Calculated properties

Compound; Symmetry; Case; Method; Remark; Highest phonon wavenumber at q = 0 (without LO–TO splitting) [cm⁻¹]
LuPd₂Ag; P4/mmm; -; PBEsol; without LO-TO splitting; 180
Mn₄Fe₃Ni; P4/mmm; -; r2SCAN; "doubtful: the cells may be in different spin or electronic states, so their differences needn't come from the stated change; without LO-TO splitting"; 284
BaLa2Pt; R3m; on the lattice of BaLa2Co; HSE06; without LO-TO splitting; 125
Sc₂TaRu₃Si₃; Amm2; -; PET-MAD-S 1.6 (machine-learned potential); without LO-TO splitting; 393
NaZr₂PTe₂; R3̄m; cell parameters taken from NaZr₂AsTe₂; PBEsol; without LO-TO splitting; 346
PtAlPb; F-43m; -; PBEsol; without LO-TO splitting; 194
magnesium carbodiimide; Pnma; pressurized to 6 GPa; PBEsol; without LO-TO splitting; 2183
YRu₂Ge₂; I4/mmm; cell parameters taken from CaRu₂Ge₂; HSE06; without LO-TO splitting; 294